DFT results

We ran r2SCAN+rVV10 on Hf2ThSe6 (P-31m, trigonal) (element: Se) and found that its energy to create one selenium vacancy on a crystal facet is 4.23 eV.